pseudobrookite Ga2TiO5 by vdW-DF3-opt2 → mean electron mass 1.35 electron masses
C7H5NS5 in P-1, -1.5% uniaxial strain along [100], other dimensions held by r2SCAN+D4 → mean electron mass 1.50 electron masses
Mg2SnSi2O8 in C2/m, on the lattice of Mg2SnGe2O8 by mBJ → mean electron mass 0.48 electron masses
C4H6O2 in Fdd2, at 8 GPa by optPBE-vdW → mean electron mass 1.46 electron masses
palmierite-type Ba3Nb2O8 in R-3m by optB88-vdW → mean electron mass 0.44 electron masses
KYbBr3 in Pm-3m by r²SCAN → mean electron mass 0.38 electron masses
orthorhombic MgSiN2 by WC → mean electron mass 0.37 electron masses
Ge2Sn2STe3 in P4mm by LDA (VWN) (remark: doubtful: the gap is so narrow that the bands may be inverted) → mean electron mass 0.19 electron masses
C14H12O8S4 in P-1, -1% uniaxial strain along [001] by r2SCAN+D4 (remark: doubtful) → mean electron mass 3.14 electron masses
SnSi5C6 in R3, -3% uniaxial strain along [0001] by GFN1-xTB (tight binding) → mean electron mass 0.60 electron masses
Ir2P3N in P21 by GGA-PBEsol → mean electron mass 1.43 electron masses
alpha-Bi2Te3, +2.4% uniaxial strain along [0001] by r²SCAN → mean electron mass 0.13 electron masses [expt.: unstrained Bi2Te3 (tetradymite, R-3m): electron mass = 0.58 m_e (density-of-states)]
C6H8B2O4 in P-1, -1.2% biaxial strain in the (010) plane by rVV10 → mean electron mass 1.68 electron masses
Pb3CdSeTe3 in Cm, +2% biaxial strain in the (001) plane by GLLB-SC → mean electron mass 0.22 electron masses
wurtzite-derived Zn2PN3, -2.4% uniaxial strain along [100] by r²SCAN → mean electron mass 0.34 electron masses
AuTaBr6 in R-3 by GGA-PBEsol → mean electron mass 0.89 electron masses